With r2SCAN meta-GGA, we obtain for Hf6ON2 [P-31m, trigonal] a volume of 15.4 Å³/atom.